trigonal Ba2 Cd1 S3 (#164)
functional: DFT (PBEsol)
formation enthalpy: -1.56 eV/atom

monoclinic Al4 Ga2 In1 P10 Sc3 (#5)
functional: DFT (PBEsol)
formation enthalpy: -0.57 eV/atom

Ag4TiTe4 (I-42m)
functional: DFT (r2SCAN)
formation enthalpy: -0.33 eV/atom

Cs3RbS2 (P-4m2)
functional: DFT (PBEsol)
formation enthalpy: -1.07 eV/atom